First-principles data

MACE-MPA-0 (machine-learned potential) predicts that Mg3MnZn2O6 [P3m1] (remark: not the ground state) has a bulk modulus of 122 GPa. PET-OMAD-S (machine-learned potential) predicts that AlB2P2As [I-4m2] has a bulk modulus of 121 GPa. GFN1-xTB (tight binding) predicts that ZrTi6N7 [C2/m] has a bulk modulus of 230 GPa. Experiment gives GaP (F-43m) a bulk modulus of 88.8 GPa. DFT (LDA) predicts that GaP has a bulk modulus of 91 GPa. GFN1-xTB (tight binding) predicts that GaAlP2 [P-4m2] has a bulk modulus of 70 GPa. PET-OMat-S (machine-learned potential) predicts that Zn2Mn2AsSb [P4mm] has a bulk modulus of 17 GPa. DFT-PBE gives Hg3SSeTe [P3m1] (on the lattice of Cd3SSeTe) a bulk modulus of 47 GPa. PET-OMat-S (machine-learned potential) gives MoRu2Al [Fm-3m] a bulk modulus of 237 GPa. Stillinger-Weber (force field) gives Cd4HgSe5 [Cm] a bulk modulus of 53 GPa. PET-OMat-S (machine-learned potential) gives CdSnPBi [R3m] a bulk modulus of 32 GPa. DFT (r2SCAN) predicts that Heusler Ru2TiSn [Fm-3m] (on the lattice of Ru2FeSn) has a bulk modulus of 267 GPa. When unstrained RuAl (Pm-3m) is measured, the bulk modulus is 208 GPa. revPBE gives B2 RuAl (on the lattice of RuGa) a bulk modulus of 158 GPa. DFT-PBEsol predicts that NaLaHf2O6 [P4/mmm] has a bulk modulus of 175 GPa. PET-OMat-S (machine-learned potential) predicts that Al2Mn [Fm-3m] has a bulk modulus of 87 GPa. PET-MAD-S 1.6 (machine-learned potential) gives CaCd2As2 [P-3m1] (on the lattice of CaCd2P2) a bulk modulus of 70 GPa. DFT (r2SCAN) gives alpha-Ti3Au [Pm-3m] a bulk modulus of 144 GPa.